First-principles data

Calculations on CaMgHg2Zn3S7 (Cm) with HSE yield an energy relative to the composition-weighted average of Mg$_2$Hg$_2$Zn$_3$S$_7$ and Ca$_2$Hg$_2$Zn$_3$S$_7$ in their Cm forms of 4.917 meV/atom.